When a (001) slab of Ruddlesden–Popper K2SrTa2O7 is calculated with DFT (r2SCAN), the surface energy per unit area is 0.24 J/m^2.

When the (101) surface of V3Mo2B6 (space group Cmmm) is calculated with DFT (r2SCAN), the surface energy per unit area is 2.94 J/m^2.

When a (211) slab of C15b Laves phase CaMgNi4 is calculated with DFT (r2SCAN), the surface energy per unit area is 1.58 J/m^2.

We ran DFT (r2SCAN) on a (001) slab of Ba8Bi4O17 (space group Cm, no. 8) (remark: may be polar) and found that its surface energy per unit area is 0.81 J/m^2.